First-principles data

With r2SCAN meta-GGA, we obtain for the recoil ejection of SiCl3 from the surface of bare p(2×2) buckled-dimer (100) surface of silicon modified by adding 6.8 HCl per square nanometer (surface-normal impulse toward the vacuum on all of SiCl3, linked to the slab by 1 Si–Si bond, its Si located 1.03 Å below the uppermost atom, 1.18 nm² cell at 0 K) (remark: this method missed its lab check on differences between elements' cohesive energies) an energy required to fully detach neutral SiCl3 without re-optimisation of either fragment of 2.89 eV.
With RPBE on r2SCAN geometries, we obtain for the recoil ejection of O from the surface of rearranged form of amorphous SiO2 with OH (O atom 1.59 Å below the topmost atom, with 2 O-Si bonds to the surface, recoil along the outward surface normal, 1.45 nm² cell, 0 K) (remark: not checked against measurements; a learned potential made the glass) an unrelaxed binding energy of O (cost of removal as a neutral atom, all atoms fixed) of 8.59 eV.
Calculations on the recoil ejection of Cl from the surface of Si0.5Ge0.5(100)-(2×1):H surface (initially one H per dimer atom) with HCl added at a coverage of 1.6 nm⁻² (momentum imparted along the outward normal to the topmost atom, Cl, held to the surface by 1 Cl-Si bond, 1.22 nm² surface cell at 0 K) with PBEsol on r2SCAN geometries (remark: not checked against measurements) yield an unrelaxed binding energy of Cl (cost of removal as a neutral atom, all atoms fixed) of 4.41 eV.